{"formula": "cubic TiAu₃", "sg": "Pm3̄m, cubic", "xc": "PBEsol", "average DOS within approximately ±0.2 eV of the Fermi level [states/eV per atom]": 1.490, "average v_F [10⁵ m/s]": 2.179, "spin polarisation of the electronic states near the Fermi level [%]": 53.02, "maximum local spin moment [μ_B]": 1.181}
{"formula": "orthorhombic W₂MoCo₃", "sg": "Pmm2, orthorhombic", "case": "(010) biaxial strain, ε = -1.2%", "xc": "HSE06", "remark": "doubtful: the k-mesh, or the interpolation on it, may be too coarse", "average DOS within approximately ±0.2 eV of the Fermi level [states/eV per atom]": 0.610}
{"formula": "monoclinic Ca₄Ir₂Pt₂AlGa", "sg": "C2, monoclinic", "xc": "HISS", "average DOS within approximately ±0.2 eV of the Fermi level [states/eV per atom]": 0.341}
{"formula": "LaHgGa2Al4", "sg": "P4/mmm", "xc": "PBEsol+D3", "average DOS within approximately ±0.2 eV of the Fermi level [states/eV per atom]": 0.336}
{"formula": "triclinic TiNbMoAl₂", "sg": "P1̄, triclinic", "case": "+2% axial strain along [001] at fixed cross-section", "xc": "r2SCAN", "average DOS within approximately ±0.2 eV of the Fermi level [states/eV per atom]": 0.721, "elastic strain energy [meV/atom]": 4.499, "uniaxial stress σ (positive in tension) [GPa]": 4.671}
{"formula": "Ag", "sg": "Fm-3m", "case": "+1.5% biaxial strain in the (111) plane", "xc": "PBEsol", "average DOS within approximately ±0.2 eV of the Fermi level [states/eV per atom]": 0.265, "average v_F [10⁵ m/s]": 14.12}
{"formula": "orthorhombic TiNi₃", "sg": "Pmmn, orthorhombic", "xc": "r2SCAN", "remark": "doubtful: the average over energy may be far from the value at the Fermi level itself, and can even change the other way", "average DOS within approximately ±0.2 eV of the Fermi level [states/eV per atom]": 0.465}
{"formula": "W6PtNi", "sg": "P4/mmm", "xc": "rSCAN", "average DOS within approximately ±0.2 eV of the Fermi level [states/eV per atom]": 0.746}
{"formula": "orthorhombic YRuAu", "sg": "Imma, orthorhombic", "xc": "r2SCAN", "average DOS within approximately ±0.2 eV of the Fermi level [states/eV per atom]": 0.733}
{"formula": "NbSiSe", "sg": "P4/nmm", "case": "-1.6% biaxial strain in the (001) plane", "xc": "LDA (VWN)", "average DOS within approximately ±0.2 eV of the Fermi level [states/eV per atom]": 0.441}
{"formula": "tetragonal PbLaN", "sg": "P4/nmm, tetragonal", "xc": "PBEsol", "average DOS within approximately ±0.2 eV of the Fermi level [states/eV per atom]": 0.724}
{"formula": "VSe2", "sg": "R-3m", "case": "on the lattice of SnSe2", "xc": "SCAN+rVV10", "average DOS within approximately ±0.2 eV of the Fermi level [states/eV per atom]": 0.772, "spin polarisation of the electronic states near the Fermi level [%]": 78.92, "maximum local spin moment [μ_B]": 1.677}
{"formula": "trigonal Hf₂Ni₃CuGa₂", "sg": "P3m1, trigonal", "case": "uniaxial strain ε = +0.75% along [0001]", "xc": "r2SCAN", "average DOS within approximately ±0.2 eV of the Fermi level [states/eV per atom]": 0.370, "elastic strain energy [meV/atom]": 0.591, "uniaxial stress σ (positive in tension) [GPa]": 1.792}
{"formula": "monoclinic Ge₂S₂SeTe", "sg": "Pm, monoclinic", "case": "(100) biaxial strain, ε = +1%", "xc": "r2SCAN+D3(BJ)", "average DOS within approximately ±0.2 eV of the Fermi level [states/eV per atom]": 0.246, "elastic strain energy [meV/atom]": 2.105, "half-trace of the in-plane stress tensor (compression negative) [GPa]": 1.474}
{"formula": "tetragonal MgPt₅Sn", "sg": "P4/mmm, tetragonal", "xc": "HSE06", "average DOS within approximately ±0.2 eV of the Fermi level [states/eV per atom]": 0.487}
{"formula": "tetragonal CrPd₃", "sg": "I4/mmm, tetragonal", "xc": "PBEsol", "average DOS within approximately ±0.2 eV of the Fermi level [states/eV per atom]": 1.320, "spin polarisation of the electronic states near the Fermi level [%]": 54.17, "maximum local spin moment [μ_B]": 2.668, "magneto-crystalline anisotropy energy per atom (positive values indicate an easy axis) [meV/atom]": -0.001, "K_MCA (> 0 for an easy axis) [MJ/m³]": -0.008, "atomic orbital magnetic moment (most magnetic element) [μ_B]": 0.030}
{"formula": "hexagonal MoN", "sg": "P6₃/mmc, hexagonal", "xc": "r2SCAN+SOC", "average DOS within approximately ±0.2 eV of the Fermi level [states/eV per atom]": 0.360}
{"formula": "hexagonal Ti₂PSb", "sg": "P6₃/mmc, hexagonal", "case": "uniaxial strain ε = -2% along [112̄0]", "xc": "HSE06", "average DOS within approximately ±0.2 eV of the Fermi level [states/eV per atom]": 0.269, "elastic strain energy [meV/atom]": 3.237, "uniaxial stress σ (positive in tension) [GPa]": -3.007}
{"formula": "monoclinic Zn₂V₂Se₃S₃", "sg": "Pm, monoclinic", "xc": "LAK", "average DOS within approximately ±0.2 eV of the Fermi level [states/eV per atom]": 0.334, "spin polarisation of the electronic states near the Fermi level [%]": 80.50, "maximum local spin moment [μ_B]": 1.532}
{"formula": "tetragonal Ni₂Cu₂Al₃", "sg": "I4mm, tetragonal", "xc": "TM", "average DOS within approximately ±0.2 eV of the Fermi level [states/eV per atom]": 0.345}
{"formula": "trigonal Sc₂CuAl₃", "sg": "P3m1, trigonal", "xc": "r2SCAN+D3(BJ)-ATM", "average DOS within approximately ±0.2 eV of the Fermi level [states/eV per atom]": 0.541}
{"formula": "infinite-layer SrCuO2", "sg": "P4/mmm", "case": "-1.5% uniaxial strain along [001]", "xc": "PBEsol+SOC", "average DOS within approximately ±0.2 eV of the Fermi level [states/eV per atom]": 0.184, "average v_F [10⁵ m/s]": 6.594}
{"formula": "cubic MoCr₄Zn", "sg": "F4̄3m, cubic", "xc": "optPBE-vdW", "average DOS within approximately ±0.2 eV of the Fermi level [states/eV per atom]": 0.465}
{"formula": "trigonal V₂MoSe₂Te₄", "sg": "P3m1, trigonal", "xc": "rev-vdW-DF2", "average DOS within approximately ±0.2 eV of the Fermi level [states/eV per atom]": 0.476, "spin polarisation of the electronic states near the Fermi level [%]": 4.85, "maximum local spin moment [μ_B]": 0.767}
{"formula": "monoclinic Co₂PdNi₂", "sg": "C2/m, monoclinic", "xc": "PBEsol", "average DOS within approximately ±0.2 eV of the Fermi level [states/eV per atom]": 1.126, "spin polarisation of the electronic states near the Fermi level [%]": -73.50, "maximum local spin moment [μ_B]": 1.719}
{"formula": "Pd3Ag2Pb", "sg": "Cmmm", "xc": "revTPSS", "average DOS within approximately ±0.2 eV of the Fermi level [states/eV per atom]": 0.280}
{"formula": "rhombohedral MgHgPt₃Si", "sg": "R3m, rhombohedral", "xc": "optB86b-vdW", "average DOS within approximately ±0.2 eV of the Fermi level [states/eV per atom]": 0.192}
{"formula": "rhombohedral Sc₄PtAu₂Ga", "sg": "R3̄m, rhombohedral", "xc": "PBEsol", "average DOS within approximately ±0.2 eV of the Fermi level [states/eV per atom]": 0.692, "Voigt–Reuss–Hill shear modulus [GPa]": 40.06, "E_Hill [GPa]": 107.7, "elastic stiffness c11 [GPa]": 177.2, "elastic stiffness c12 [GPa]": 95.12, "elastic stiffness c13 [GPa]": 73.20}
{"formula": "Ti3CoPt2Si3", "sg": "P3m1", "case": "-1% biaxial strain in the (0001) plane", "xc": "PBEsol", "average DOS within approximately ±0.2 eV of the Fermi level [states/eV per atom]": 0.512, "elastic strain energy [meV/atom]": 2.050, "half-trace of the in-plane stress tensor (compression negative) [GPa]": -2.108}
{"formula": "cubic SrNbS₃", "sg": "Pm3̄m, cubic", "xc": "BLYP", "average DOS within approximately ±0.2 eV of the Fermi level [states/eV per atom]": 0.319}
{"formula": "monoclinic Pd₂CoSn₄", "sg": "C2/m, monoclinic", "xc": "TASK", "average DOS within approximately ±0.2 eV of the Fermi level [states/eV per atom]": 0.417}
{"formula": "Y2SiGe", "sg": "Amm2", "xc": "PBEsol", "average DOS within approximately ±0.2 eV of the Fermi level [states/eV per atom]": 0.493, "average v_F [10⁵ m/s]": 4.527, "Voigt–Reuss–Hill shear modulus [GPa]": 64.29, "E_Hill [GPa]": 156.5, "isotropic Poisson ratio (VRH)": 0.217, "aggregate compressional wave velocity V_P [km s⁻¹]": 5.754}